The reaction Ta-O + H2S → Ta-SH + H-O of one molecule with one Ta-O bond in amorphous Ta2O5 (at one 2.01 Å bond picked for a low transition state, with the attacked Ta bonded to 5 O, and the leaving O to 3 Ta at angles of 100° and 141° to the bond, in the product) was studied in r2SCAN+rVV10 (remark: a learned potential made the glass; the attacked bond doesn't fully break; the product is barely a minimum), where its d(Ta–O) between the attacked and leaving atoms equals 2.27 Å, its Ta–S_mol distance at the attacked Ta equals 2.53 Å, its distance of the transferred hydrogen atom from the molecule's sulfur atom equals 1.76 Å and its distance between the leaving-group oxygen and the transferring hydrogen equals 1.06 Å.